| formula | system | method | remark | harmonic vibrational frequency (intensity-weighted average) [cm⁻¹] |
|---|---|---|---|---|
| α-cristobalite SiO2(101) with 4.9 single silanols per nm² | band of the bend of OH bonded to Si (mixed with the Si-O stretch of OH bonded to Si; motion of the slab's own bonds; the 3rd highest in wavenumber of 3 such; 2 modes per cell) at the reacting site before the step Hf-O-H* + ZrCl4 → Hf-O-ZrCl3* + HCl (earlier: HfCl4 binds at O-H and loses Cl as HCl, then H2O replaces the grafted group's Cl with OH, releasing HCl (three times)), 1.6 nm² cell | DFT (PBEsol) | such values missed their lab check in r2SCAN+rVV10 | 876 |